TaPt [Pmma] was studied in PET-OMAD-S (machine-learned potential) (remark: without LO-TO splitting), where its highest optical phonon frequency at Γ equals 179 cm^-1.
La2NiZn [Amm2] was studied in PET-OMat-S (machine-learned potential) (remark: without LO-TO splitting), where its highest optical phonon frequency at Γ equals 169 cm^-1.
Mg2ZnSSe2 [P3m1] (at the lattice parameters of Cd2ZnSSe2) was studied in r2SCAN meta-GGA (remark: without LO-TO splitting), where its highest optical phonon frequency at Γ equals 353 cm^-1.
Within DFT-LDA, GaBr2I [C2/m] (remark: without LO-TO splitting) is found to have a highest optical phonon frequency at Γ of 316 cm^-1.
Within HSE06 hybrid DFT, SrMn2As2 [P-3m1] (remark: not the ground state; doubtful: it relaxed to a cell whose proportions differ from the given one's by over 8%; without LO-TO splitting) is found to have a highest optical phonon frequency at Γ of 199 cm^-1.
YPb2 [Cmcm] (under biaxial strain of -0.75% in the (100) plane) was studied in DFT (PBEsol) (remark: without LO-TO splitting), where its highest optical phonon frequency at Γ equals 155 cm^-1.
Within r2SCAN meta-GGA, FeCo3Pt2 [P2/m] (remark: without LO-TO splitting) is found to have a highest optical phonon frequency at Γ of 295 cm^-1.
Within rVV10, In3GaSe3S [Cm] (remark: without LO-TO splitting) is found to have a highest optical phonon frequency at Γ of 263 cm^-1.
Sn2TaSe4Te2 [C2/m] was studied in rev-vdW-DF2 (remark: without LO-TO splitting), where its highest optical phonon frequency at Γ equals 197 cm^-1.
Within DFT (PBEsol), AgSbSe2 (silver antimony selenide) [Pnma] (at the lattice parameters of AgSbS2) (remark: without LO-TO splitting) is found to have a highest optical phonon frequency at Γ of 254 cm^-1.
Within MACE-MPA-0 (machine-learned potential), Zr3NbZn2 [P4/mmm] (remark: without LO-TO splitting) is found to have a highest optical phonon frequency at Γ of 173 cm^-1.
Within PET-OMAD-S (machine-learned potential), CdPbSe2 [Pmc2_1] (remark: without LO-TO splitting) is found to have a highest optical phonon frequency at Γ of 191 cm^-1.
BaSr2SnO [P4/mmm] was studied in HSE06 hybrid DFT (remark: without LO-TO splitting), where its highest optical phonon frequency at Γ equals 246 cm^-1.
Within r2SCAN meta-GGA, CaAgP [P6_3/mmc] (remark: without LO-TO splitting) is found to have a highest optical phonon frequency at Γ of 265 cm^-1.
Cd4Co [I4/m] was studied in PET-OMat-S (machine-learned potential) (remark: without LO-TO splitting), where its highest optical phonon frequency at Γ equals 188 cm^-1.
Within r2SCAN meta-GGA, Ruddlesden–Popper Sr3Ti2O7 [I4/mmm] (under +2.25% shear between [100] and [001]) (remark: without LO-TO splitting) is found to have a highest optical phonon frequency at Γ of 689 cm^-1.